formula & case & theory & remark & Fermi level above the amorphous Si2N2O VBM at which charge states 0 and -1 have equal formation energy [eV] & EC − Et (0/-1, a-Si2N2O) [eV] \\
\hline
interstitial H near the Si2N2O/Si(001) interface & d = 4.5 Å from interface 2 into a-Si2N2O, bonding: 1 N (q = +1), 1 N (q = -1) & HSE & one site in one model; one charge is only metastable; its rebonding leaves an atom further out short of a bond; the H stays a proton, with its electrons on the stack's own atoms; its depth differs with its charge; this method missed its lab check & 0.98 & 4.03 \\